Computed values

At the harmonic transition-state theory on optB88-vdW//rev-vdW-DF2 level, the surface step Si3H8(ads) → SiH3SiH2(ads) + SiH3(ads) on CsCl-structured RuSi(110) with mixed Ru/Si termination (remark: the same calculation in rev-vdW-DF2 missed its lab check on barriers; the barrier may be too low, as DFT didn't follow the whole path; it probably has a faster way to split) shows a log10 γ at 300 °C, γ = reaction probability per gas-surface collision of 0.0.
According to r2SCAN meta-GGA, an O atom (bonded to 1 In, 1 Ga and 1 Zn; 2.78 Å from the defect) at an O vacancy holding one H (charge +1; as H on metal; the missing O was bonded to 1 In, 1 Ga and 1 Zn; nearest metals Ga at 2.0 Å, Zn at 2.3 Å, In at 2.7 Å, Zn at 3.3 Å and Zn at 3.5 Å) in amorphous indium gallium zinc oxide with an atomic ratio of In:Ga:Zn = 1:3:6 (remark: such values missed their lab check; a learned potential made the glass; includes a lasting rearrangement of the glass; the sign means little, as η is near 1) has a ¹⁷O quadrupole coupling constant (C_Q) of 3.84 MHz and a quadrupole asymmetry parameter η of 0.94.
At the CCSD(T)//ωB97X-D3(BJ) level, gaseous SnCl(OH)3 (name: chlorotrihydroxotin) (remark: not checked against measurements) shows a vertical IP of 11.99 eV, a first adiabatic ionization energy of 10.93 eV, an EA_vert of 0.47 eV, an EA_ad of 1.53 eV and an anion VDE of 3.27 eV.
According to HSE06 hybrid DFT, wurtzite Ga0.75Sc0.25N with 8.33% Lu on the cation sublattice (zero pressure, one Ga32Sc12Lu4N48 SQS) (remark: not checked against measurements) has a static dielectric constant perpendicular to c at fixed strain of 10.29 and a static k value along c at fixed strain of 13.07.
According to vdW-DF2, adsorbed Si2H6 on θ-phase TaN(0001) with every next-layer N site taken by NH (molecular adsorption, coverage 1.12 nm⁻²) (remark: not checked against measurements; an idealized termination) has an adsorption energy (negative if bound) of -0.31 eV.
At the LAK + Boltzmann transport with a constant mean free path level, Pt5InAs (No. 123) (at the r2SCAN equilibrium geometry) (remark: the same calculation in r2SCAN missed its lab check) shows a Hall carrier density at 295 K from the absolute value of the average Hall coefficient of 2.43 ×10²² cm⁻³ and a Hall mobility per nm of mean free path at 295 K of 0.636 cm²/(V s).
According to rev-vdW-DF2, MoCl on I-precovered Mo(110) (6.2 I/nm²) (slab cell with a surface area of 1.12 nm²) (remark: this method missed its lab check on clean surfaces) has a formation energy with Mo(s), HCl(g) and H2(g) as reference states of -0.11 eV and a ΔΔE_ads vs. clean surface (positive = weaker binding) of 0.62 eV.
According to RPBE at r²SCAN's lattice, H(i)-Sr(Zr) in monoclinic ZrO2 (charge -1, C1 symmetry, local vibrational mode: the 2nd highest of 2, a bend or wag of H across its bond to O) (remark: the structure may be metastable in r2SCAN) has a harm. freq. of 1119 cm-1.
At the ωB97X-D3(BJ) level, gaseous B(vinyl)2 (name: divinylboron) shows a ZPE of 2.316 eV.
According to optB88-vdW//r²SCAN+rVV10, the reaction iPrOH → C3H7O* + H* (by C-H scission, on the surface's metal atoms; iPrOH = isopropanol) on bare TiN(100) (1.16 nm² cell) (remark: not checked against measurements) has a ΔE_r for forming the adsorbed products from the non-interacting reactants, with the surface annealed of -0.21 eV.
At the r2SCAN meta-GGA level, Ge (No. 227) (constant hydrostatic P = 8 GPa, tension ∥ [111], other σ_ij relaxed, σ and ε referenced to the state under P alone) shows a min. Ge-Ge distance at max. stress (neighbors defined at zero strain) of 2.43 angstrom and a longest Ge–Ge bond length at peak stress (bonds as defined in the unstrained crystal) of 2.73 angstrom.
At the HSE06 on r²SCAN geometries level, an In atom (bonded to 6 O at 2.14 to 2.27 Å) in amorphous indium gallium zinc oxide with an atomic ratio of In:Ga:Zn = 10:1:1 (defect-free, melt-quenched sample 4) (remark: such values missed their lab check, which had only other elements; a learned potential made the glass) shows a C_Q(¹¹⁵In) of 174 MHz.
At the a collision-limit estimate on ωB97M-V//PBE0-D3(BJ) level, the gas-phase reaction Zr(OH)4 → Zr(OH)3 + OH (remark: not checked against measurements) shows a log10 k_∞ (s⁻¹), upper bound, 200 °C of -40.8, a log10 k_∞ (s⁻¹), upper bound, 300 °C of -30.9 and a log10 k_∞ (s⁻¹), upper bound, 400 °C of -23.9.
At the r²SCAN with semicore states level, an O atom (bonded to 1 In, 1 Ga and 1 Zn at 1.82 to 2.11 Å) in amorphous InGaZnO4 generated with a cooling rate of 270 K/ps (defect-free, melt-quenched sample 6) (remark: such values missed their lab check; a learned potential made the glass) shows a ¹⁷O quadrupole coupling constant (C_Q) of 5.43 MHz.
According to HSE06 hybrid DFT, an O vacancy with added H and F near the interface of amorphous HfO2 on amorphous In2O3 (0.6 Å into the amorphous In2O3 from interface 1) (remark: one site in one model; shallow levels aren't counted; its depth differs with its charge) has a lowest-formation-energy charge state across the whole amorphous In2O3 band gap of 2 e.
According to transition-state theory on HSE06-D3(BJ)//r²SCAN+rVV10, the reaction O-H* + AlMe2(OiPr) → O-AlMe2* + iPrOH (AlMe2(OiPr) = isopropoxodimethylaluminium) on amorphous Al2O3 with 7.2 OH per nm² (1.11 nm² cell, gas at 10 Pa) (remark: r2SCAN+rVV10 missed its lab check on sticking probabilities; an unconfirmed saddle; one patch of a glass that a learned potential made; the slab has a lower form; with estimated vibrations) has a log10 of the probability of reaction per gas-surface collision at 250 °C of 0.0.